DFT results

Crystal	Symmetry	System	Functional	Remark	Distance from the Rh atom to its nearest neighbour, F (charge +4) [Å]	Displacement of the Rh atom from the lattice site (charge +4) [Å]	Distance from the Rh atom to its nearest neighbour, F (charge +2) [Å]	Displacement of the Rh atom from the lattice site (charge +2) [Å]	Distance from the Rh atom to its nearest neighbour, F (charge +1) [Å]	Displacement of the Rh atom from the lattice site (charge +1) [Å]
α-AlF3	R-3c	Rh on Al's site	DD-RSH-CAM	this charge state isn't settled	1.78	0.01	1.77	0.01	1.85	0.00